DFT results

CsRbH2 in R-3m by r2SCAN+rVV10 -> density 3.20 g/cm³, energy above competing phases 7 meV/atom, cohesive energy 1.85 eV/atom
Bi₂Sn₂Se₂S₃ in Pnma, nonmagnetic calculation by r2SCAN+rVV10 -> calculated band gap 0.93 eV
Rb₂Fe(SO₄)F₂ in P2₁/m, double counting: following, kelvin: 600 by PBEsol+DMFT at 600 K, paramagnetic -> paramagnet's gap by DMFT 4.9 eV, paramagnet's largest lasting local moment along one axis by DMFT 3.9 μB, largest instantaneous local moment along one axis by DMFT 3.92 μB
W3N4S7Br4 in P1 by the learned potential PET-MAD, at its own relaxed structure and not DFT's -> volume in a learned potential, at its own relaxed structure 28.15 Å³ per atom, formation energy in a learned potential, at its own relaxed structures -0.435 eV per atom, energy above rivals in a learned potential, at its own relaxed structures 68 meV per atom
Na₂RuP in P4/nmm by r2SCAN -> energy of formation -0.48 eV/atom
Ba3MnSe5 in P63/m, transition: Néel by r2SCAN+rVV10 fit to orders -> Curie-Weiss temperature by the fit to orders -234 K, magnon bandwidth by the fit to orders 22 meV, magnon speed by the fit to orders 10.5 km/s
Ca2Ge2F in C2/m by r2SCAN -> volume 21.1 Å³/atom
NiZr₃S₆ in R-3 by r2SCAN -> largest atomic moment 0.84 μB, magnetisation 0.00 T, size of the spin polarisation at Fermi level 0.0 %, lead of parallel spins over the best other order -13 meV per magnetic atom